compound; case; theory; remark; result
(101) surface of α-cristobalite SiO2 with 4.9 Q³ silanols per nm²; "reaction Zn-O-H* + Ti(OMe)4 → Zn-O-Ti(OMe)3* + MeOH (next cycle's ligand exchange; following O-H* + ZnMe2 → O-ZnMe* + CH4 and then O-ZnMe* + H2O → O-Zn(OH)* + CH4; the grafted Zn is bonded to one O and one OH of the surface), 1.63 nm² cell"; HSE06-D3(BJ)//r2SCAN+rVV10; -; "calculated gap of the thin slab with its surface states (before the step) 6.74 eV; highest occupied level of the slab (before the step, relative to vacuum) -8.38 eV; lowest unoccupied level of the slab (before the step, relative to vacuum) -1.64 eV; calculated gap of the thin slab with its surface states (at the transition state) 5.06 eV; calculated gap of the thin slab with its surface states (after the step, with any gaseous product gone) 5.85 eV; highest occupied level of the slab (after the step, with any gaseous product gone, relative to vacuum) -7.50 eV"
Si(110) with a monolayer of H (one on each outermost Si atom); etch step (*Si)(*SiH)2Si• + Br2(g) → (*Si)(*SiH)2SiBr + Br(g) (the dangling bond taking Br from Br2), 1.25 nm² cell; HSE06-D3(BJ)//r2SCAN+rVV10; its k-points omit Γ, so the gap may be too wide; "calculated gap of the thin slab with its surface states (before the step) 1.57 eV; highest occupied level of the slab (before the step, relative to vacuum) -5.28 eV; lowest unoccupied level of the slab (before the step, relative to vacuum) -3.71 eV; calculated gap of the thin slab with its surface states (after the step, with any gaseous product gone) 2.51 eV; highest occupied level of the slab (after the step, with any gaseous product gone, relative to vacuum) -5.71 eV; lowest unoccupied level of the slab (after the step, with any gaseous product gone, relative to vacuum) -3.20 eV"